First-principles data

Formula  Case  Method  Remark  Result
clean (111) surface of iridium  C atom (bonded to 3 H and Al, and to Ir of the surface) of intact adsorbed AlMe2Cl, coverage 0.98 per nm²  r2SCAN ΔSCF on r2SCAN+rVV10 geometries  not checked against measurements; partly dissociated, with a bond stretched by over 18%  core-level C 1s binding-energy shift (relative to C bonded to 3 H and Al in gaseous AlMe2Cl, after adding the adsorbate-free surface's work function) -0.78 eV; initial-state part of the C 1s shift (relative to C bonded to 3 H and Al in gaseous AlMe2Cl, after adding the adsorbate-free surface's work function) 2.21 eV; final-state (screening) part of the C 1s shift (relative to C bonded to 3 H and Al in gaseous AlMe2Cl, after adding the adsorbate-free surface's work function) -2.99 eV
bare a-InGaZnO4  C atom (bonded to 2 H, C and Zn) of intact adsorbed ZnEt2, coverage 0.86 per nm²  PBEsol ΔSCF on r2SCAN+rVV10 geometries  not checked against measurements; one small patch, and a learned potential made the glass; at best metastable, as a reacted form is lower  core-level C 1s binding-energy shift (relative to C bonded to 2 H, C and Zn in gaseous ZnEt2) -0.23 eV
hydroxylated monoclinic HfO2(-111), with 2.3 terminal OH and 2.3 bridging OH per nm²  C atom (bonded to H and 2 C; one of 3 alike) of intact adsorbed MgCp2, coverage 0.76 per nm²  HSE06 ΔSCF on r2SCAN+rVV10 geometries  not checked against measurements; partly dissociated, with a bond stretched by over 18%  core-level C 1s binding-energy shift (relative to C bonded to H, 2 C and Mg in gaseous MgCp2) -1.70 eV
(101) face of alpha-cristobalite SiO2 carrying 4.9 hydroxyls per square nanometre as single silanols  C atom (in C4H10AlO4; bonded to 3 H and C; one of 2 alike) of the adsorbed product of the step O-AlMe(OiPr)* + O3 → O-AlMe(OCMe2-OOOH)* (earlier: AlMe2(OiPr) monomer binds at O-H and loses Me as CH4), coverage 0.61 per nm²  r2SCAN ΔSCF on r2SCAN+rVV10 geometries  not checked against measurements; the product may have lower forms  core-level C 1s binding-energy shift (relative to C bonded to 3 H and C in gaseous AlMe2(OiPr)) 0.04 eV; initial-state part of the C 1s shift (relative to C bonded to 3 H and C in gaseous AlMe2(OiPr)) 0.67 eV; final-state (screening) part of the C 1s shift (relative to C bonded to 3 H and C in gaseous AlMe2(OiPr)) -0.63 eV
hydroxyl-terminated α-Al2O3(0001) at a bridging OH coverage of 15.3 nm⁻²  C atom (in CH3Al; bonded to 3 H and Al) of the adsorbed product of the step O-H* + O-AlMe2* → (O)2AlMe* + CH4 (earlier: AlMe3 monomer binds at O-H and loses Me as CH4), coverage 0.73 per nm²  PBEsol ΔSCF on r2SCAN+rVV10 geometries  not checked against measurements; the product may have lower forms  core-level C 1s binding-energy shift (relative to C bonded to 3 H and Al in gaseous AlMe3) -1.35 eV
amorphous Si3N4 bearing 4.3 NH2 groups and 4.3 NH groups per square nanometer  C atom (bonded to 3 H and C) of intact adsorbed MeCHO, coverage 0.86 per nm²  PBEsol ΔSCF on r2SCAN+rVV10 geometries  not checked against measurements; one small patch, and a learned potential made the glass; the surface is metastable, as it has a lower form; at best metastable, as a reacted form is lower  core-level C 1s binding-energy shift (relative to C bonded to 3 H and C in gaseous MeCHO) -2.30 eV
clean Si(100)-p(2×2) with buckled dimers  C atom (in CH3; bonded to 3 H, and to Si of the surface) of reacted GaMe3 (split into C2H6Ga (on Si) and CH3 (on Si)), coverage 0.85 per nm²  PBEsol ΔSCF on r2SCAN+rVV10 geometries  not checked against measurements; other products may be lower  core-level C 1s binding-energy shift (relative to C bonded to 3 H and Ga in gaseous GaMe3) -0.81 eV
(2×2)-O/Ru(0001) (0.25 ML, hcp hollow)  C atom (bonded to H, 2 C and Hf; one of 5 alike) of intact adsorbed HfCp(NMe2)3, coverage 0.99 per nm²  PBEsol ΔSCF on r2SCAN+rVV10 geometries  not checked against measurements  core-level C 1s binding-energy shift (relative to C bonded to H, 2 C and Hf in gaseous HfCp(NMe2)3, after adding the adsorbate-free surface's work function) -0.10 eV
clean GaN(10-10)  C atom (in CH3; bonded to 3 H, and to N of the surface) of reacted InMe3 (split into CH3In (on Ga and N), CH3 (on N) and CH3 (on Ga)), coverage 1.01 per nm²  PBEsol ΔSCF on r2SCAN+rVV10 geometries  not checked against measurements; other products may be lower  core-level C 1s binding-energy shift (relative to C bonded to 3 H and In in gaseous InMe3) 1.22 eV
p(2×1)-O/Mo(110) (0.5 ML, threefold hollow)  C atom (in C4H10Al; bonded to 2 H, C and Al; one of 2 alike) of reacted AlEt3 (split into C4H10Al (on O) and C2H5 (on Mo)), coverage 0.89 per nm²  PBEsol ΔSCF on r2SCAN+rVV10 geometries  not checked against measurements; other products may be lower  core-level C 1s binding-energy shift (relative to C bonded to 2 H, C and Al in gaseous AlEt3, after adding the adsorbate-free surface's work function) -1.08 eV
bare Pnma-NiSi(010) (shortest cell edge along b)  C atom (bonded to 3 H and Zn, and to Ni of the surface) of intact adsorbed ZnMe2, coverage 0.89 per nm²  RPBE ΔSCF on r2SCAN+rVV10 geometries  not checked against measurements; the thin slab distorts; the surface is metastable, as it has a lower form; at best metastable, as a reacted form is lower  core-level C 1s binding-energy shift (relative to C bonded to 3 H and Zn in gaseous ZnMe2, after adding the adsorbate-free surface's work function) -1.76 eV
clean RuAl(110)  C atom (in C8H24N4Ta; bonded to 3 H and N; one of 8 alike) of reacted Ta(NMe2)5 (split into C8H24N4Ta (on Al and Ru), C2H5N (on Al and Ru) and H (on Ru)), coverage 1.00 per nm²  PBEsol ΔSCF on r2SCAN+rVV10 geometries  not checked against measurements; other products may be lower  core-level C 1s binding-energy shift (relative to C bonded to 3 H and N in gaseous Ta(NMe2)5, after adding the adsorbate-free surface's work function) -0.40 eV
clean TiN(100)  C atom (bonded to 3 H and C) of intact adsorbed Si(nPr)Cl3, coverage 0.86 per nm²  RPBE ΔSCF on r2SCAN+rVV10 geometries  not checked against measurements; at best metastable, as a reacted form is lower; a bond of the surface opens; the hole is probably overscreened in this small cell  core-level C 1s binding-energy shift (relative to C bonded to 3 H and C in gaseous Si(nPr)Cl3, after adding the adsorbate-free surface's work function) -2.16 eV
4H-silicon carbide  vacancy-As pair (V(C)–As(Si)), 4H polytype, charge -1, on the C site with 4 Si at 1.89 Å and the Si site with 4 C at 1.89 to 1.90 Å, atom: C with 3 Si at 1.87 to 1.89 Å and 1 As at 1.99 Å, 2.0 Å from the defect  HSE06 ΔSCF on r2SCAN geometries  such values missed their lab check  core-level C 1s binding-energy shift (relative to the same site in the perfect crystal) -0.01 eV; core-level C 1s binding-energy shift (relative to the mean over C's sites in the perfect crystal) 0.02 eV
clean (110) surface of tungsten  C atom (bonded to H and 2 C, and to 2 W of the surface; one of 2 alike) of intact adsorbed aniline, coverage 0.88 per nm²  RPBE ΔSCF on r2SCAN+rVV10 geometries  not checked against measurements  core-level C 1s binding-energy shift (relative to C bonded to H and 2 C in gaseous aniline, 1.39 and 1.39 Å from its heavy neighbours, after adding the adsorbate-free surface's work function) -0.69 eV